Calculated properties

HSE12 predicts that Cl8 F4 K1 Rb3 (I4/mmm) has a calculated band gap of 4.74 eV.
r²SCAN predicts that the V_C[0] defect (site 1 of 2) in C3 Mo2 W4 (Cm) (27-atom cell) has a mean outward shift of the defect site's first shell of neighbours of -0.042 Å and a largest shift of a host atom of 0.056 Å.